Computed values

porous organosilicate glass (SiCOH) with two methyl groups to three Si (modelled as Si27C18O45H54), one He atom, at one cell's lowest site, centred 2.74 Å from the nearest atom of the undisturbed glass, closest contact He to H 2.78 Å; PBE0-D3(BJ) on r2SCAN+rVV10 geometries (remark: not checked against measurements; the glass is a bond-switching model); solution energy (from the free gas, negative if bound) -0.04 eV
amorphous phase of SiO2, one triplet O2 molecule, lowest-energy site in one cell, centered 2.94 Å from the nearest atom of the pristine glass, shortest O–O contact 2.97 Å; r2SCAN on r2SCAN+rVV10 geometries (remark: not checked against measurements; a learned potential made the glass; the search can miss sites where the gas takes an electron or reacts); solution energy (from the free gas, negative if bound) -0.07 eV
Sb dissolved interstitially in a-SiCN:H with 39% H, q = 0, ensemble mean over amorphous models, lowest-energy site in each; PBEsol on r2SCAN geometries (remark: not checked against measurements; the glass is a bond-switching model; the glass settled further in some cells); solution energy (against bulk Sb) 1.50 eV; solution energy (against a free Sb atom) -1.60 eV
ditantalum nitride (P-31m), Au substitutional on Ta; RPBE on r2SCAN geometries (remark: not checked against measurements); solution energy (against bulk Au and bulk Ta) 3.20 eV
interstitial W in amorphous Ta4N, initial guess: largest voids, structure relaxed, mean across sites; r²SCAN (remark: not checked against measurements; a learned potential made the glass); solution energy (against bulk W) 0.75 eV
tantalum disilicide (P6222), Zn substitutional on Ta, chemical potentials bounded by the elemental phases or spontaneous vacancy formation, competing compounds not considered; RPBE on r2SCAN geometries (remark: not checked against measurements); solution energy (Ta-rich, Zn from bulk Zn) 3.51 eV; solution energy (Si-rich, Zn from bulk Zn) 2.17 eV
phosphosilicate glass with one P to eight Si (modelled as Si32P4O74), one HF molecule, at one cell's lowest site, centred 2.25 Å from the nearest atom of the undisturbed glass, closest contact H to O 1.48 Å; PBE0-D3(BJ) on r2SCAN+rVV10 geometries (remark: not checked against measurements; the glass is a bond-switching model); solution energy (from the free gas, negative if bound) -0.66 eV
copper dialuminide (I4/mcm), B at a vacancy trap on the Cu sublattice, 2 Cu and 8 Al around B, counting Cu vacancy formation relative to pure Cu, B chemical potential set by its α-rhombohedral phase; PBEsol on rescaled r2SCAN geometries (remark: not checked against measurements); solution energy (without zero-point energy) 1.59 eV
nickel monosilicide (Pnma), Pt substitutional on Si; PBEsol on r2SCAN geometries (remark: not checked against measurements; may not be converged with the cell's size); solution energy (against bulk Pt and bulk Si) 1.51 eV
titanium carbide (Fm-3m), Ni substitutional on C, chemical potentials bounded by the elemental phases or spontaneous vacancy formation, competing compounds not considered; RPBE on r2SCAN geometries (remark: not checked against measurements); solution energy (Ti-rich, Ni from bulk Ni) 2.83 eV; solution energy (C-rich, Ni from bulk Ni) 3.33 eV
ditungsten carbide (P-31m), Ru substitutional on W; RPBE on r2SCAN geometries (remark: not checked against measurements); solution energy (against bulk Ru and bulk W) 0.57 eV
methyl-terminated OSG (SiCOH) with Me/Si = 1.0 (Si22C22O33H66 cell), one Ar atom, min.-energy site, 1 cell, d(center–nearest atom) = 2.66 Å in pristine glass, min. contact d(Ar···H) = 2.77 Å; PBE0-D3(BJ) on r2SCAN+rVV10 geometries (remark: not checked against measurements; the glass is a bond-switching model); solution energy (from the free gas, negative if bound) -0.17 eV
cobalt disilicide (Fm-3m), Au substitutional on Co, chemical potentials bounded by the elemental phases or spontaneous vacancy formation, competing compounds not considered; r²SCAN (remark: not checked against measurements); solution energy (Co-rich, Au from bulk Au) 1.80 eV; solution energy (Si-rich, Au from bulk Au) 0.57 eV
scandium trialuminide (Pm-3m), Cl at a vacancy trap on the Al sublattice, Cl coordination: 8 Al + 4 Sc, incl. E_f(V_Al) vs. elemental Al, Cl source: HCl, H2 released; r²SCAN (remark: not checked against measurements); solution energy (without zero-point energy) 2.44 eV; solution energy (with zero-point energy) 2.40 eV
iridium (Fm-3m), vacancy-trapped phosphorus, P coordination: 12 Ir, incl. E_f(vacancy), P source: P2 gas; r²SCAN (remark: not checked against measurements); solution energy (without zero-point energy) 0.31 eV; solution energy (with zero-point energy) 0.31 eV
H-free amorphous silicon oxycarbide with 9 at.% C (Si42C10O64 model), one CH4 molecule, min.-energy site, 1 cell, d(center–nearest atom) = 3.44 Å in pristine glass, min. contact d(H···O) = 2.61 Å; r2SCAN+rVV10 (remark: not checked against measurements; the glass is a bond-switching model); solution energy (from the free gas, negative if bound) -0.33 eV; zero-point correction to the solution energy 0.03 eV
interstitial Si in amorphous TiSi, initial guess: largest voids, structure relaxed, mean across sites; PBEsol on r2SCAN geometries (remark: not checked against measurements; a learned potential made the glass); solution energy (against bulk Si) 0.19 eV
Ta4N3 (I4/mmm), Ru on Ta's site, an ordered alloy, the lowest of the inequivalent sites; RPBE on r2SCAN geometries (remark: not checked against measurements); solution energy (against bulk Ru and bulk Ta) 2.20 eV
interstitial Mg in phosphosilicate glass, one P to every eight Si, +1 charge state, Fermi level at the middle of the gap, averaged over supercells using the most stable site in each; r²SCAN (remark: not checked against measurements; the glass is a bond-switching model; an electronic state is unsure); solution energy (against bulk Mg) -0.29 eV; solution energy (against a free Mg atom) -2.00 eV
dititanium nitride (P42/mnm), Ag interstitial defect; PBEsol on r2SCAN geometries (remark: not checked against measurements); solution energy (against bulk Ag) 5.31 eV
interstitial W in amorphous Ru70Ta30, initial guess: largest voids, structure relaxed, mean across sites; PBEsol on r2SCAN geometries (remark: not checked against measurements; a learned potential made the glass); solution energy (against bulk W) 0.30 eV
molybdenum phosphide (P-6m2), Cu substitutional on P, chemical potentials bounded by the elemental phases or spontaneous vacancy formation, competing compounds not considered; r²SCAN (remark: not checked against measurements); solution energy (Mo-rich, Cu from bulk Cu) 1.29 eV; solution energy (P-rich, Cu from bulk Cu) 2.71 eV
amorphous phase of MgSiO3, one H2 molecule, min.-energy site, 1 cell, d(center–nearest atom) = 2.43 Å in pristine glass, min. contact d(H···O) = 2.19 Å; rev-vdW-DF2 on r2SCAN+rVV10 geometries (remark: not checked against measurements; a learned potential made the glass); solution energy (from the free gas, negative if bound) -0.09 eV
hydrogenated amorphous silicon carbon nitride (SiCN:H) with 39 at.% H (model composition Si36N22C28H54), one Kr atom, min.-energy site, 1 cell, d(center–nearest atom) = 2.37 Å in pristine glass, min. contact d(Kr···H) = 2.42 Å; r2SCAN on r2SCAN+rVV10 geometries (remark: not checked against measurements; the glass is a bond-switching model); solution energy (from the free gas, negative if bound) 0.25 eV